monoclinic C₁₈H₁₆S₂ (space group P2₁/c), at 1.5 GPa
functional: r2SCAN+D3(BJ)
remark: without LO-TO splitting
ω_max(Γ): 3213 cm^-1

monoclinic Ge₇Si (space group Cm), +1.5% uniaxial strain along [100]
functional: GFN1-xTB (tight binding)
E(ε) − E(0): 1.660 meV/atom
σ (uniaxial, tension positive): 1.453 GPa

tetragonal FePt₄Pd (space group P4/mmm), spins parallel
functional: PBEsol
spin polarisation in the vicinity of the Fermi level: -0.56 %
largest on-site spin moment: 2.902 Bohr magnetons

rhombohedral CaSnC₂O₆ (space group R3̄)
functional: TM
calculated energy band gap: 3.6 eV